Computed values

Calculations on a neutral Tl vacancy (site 2 of 2) in RbLaTl2I6 (R3) (30-atom cell, from the pure elements) with SevenNet-l3i5 (machine-learned potential) yield a defect formation energy of 0.69 eV.